Calculated properties

At the r2SCAN+rVV10//rev-vdW-DF2 level, RuOF4* + Si* -> RuOF3* + SiF* on Ru (0001) (remark: the same calculation in rev-vdW-DF2 missed its lab check) shows an E_act vs. separately adsorbed reactants of 0.54 eV.